Task: estimate the GGA-PBEsol result for diffusion of the interstitial N along the coincidence interface of Si-terminated NiSi2(111) with Si-terminated 3C-SiC(111) (commensurate 9:13 interface supercell, rotated 13.9°, SiC strained 2.9%/2.9%) (remark: the same calculation in r2SCAN missed its lab check; an idealized interface).
Answer: defect segregation energy, E$_{seg}$, from the NiSi$_2$ bulk to the boundary (negative for attraction) -1.73 eV

Task: estimate the HSE06 hybrid DFT result for Ag on Si's site in 4H-SiC (P63mc) (4H polytype, charge -1, spin 1, on the hexagonal site of Si, about C3v symmetry, nucleus: Si with 4 C at 1.81 to 1.90 Å, 3.31 Å from the atom with the most spin, mean of 3 alike) (remark: the isotropic part lacks core polarization).
Answer: ²⁹Si a$_{iso}$ -4.25 MHz and anisotropic part b of the silicon-29 hyperfine interaction (where A∥ = a + 2b) -0.47 MHz

Task: estimate the r2SCAN with semicore states result for a Ga atom (bonded to 4 O at 1.82 to 1.87 Å) (the higher in coupling of 2 such) in amorphous In-Ga-Zn oxide (In:Ga:Zn = 3:2:1) (defect-free, quenched sample 4) (remark: such values missed their lab check; a learned potential made the glass).
Answer: ⁷¹Ga quadrupolar coupling constant C_Q 18.3 MHz

Q: What does HSE06 on r2SCAN geometries give for an O atom (bonded to 2 Ga and 1 Zn; 3.13 Å from the defect) at interstitial H (charge -1; as a hydroxyl; nearest metals Ga at 2.5 Å, Zn at 2.6 Å, Zn at 2.8 Å, Zn at 2.8 Å and Ga at 3.1 Å) in amorphous gallium-zinc oxide (1:1 Ga:Zn) (remark: such values missed their lab check; a learned potential made the glass; metals trap two of the electrons; includes a lasting rearrangement of the glass)?
A: The ¹⁷O quadrupolar coupling constant C_Q is 5.46 MHz.